r²SCAN+rVV10 predicts that K2UBr6 (P-31m) has a net magnetic moment of 0.2 μB/atom.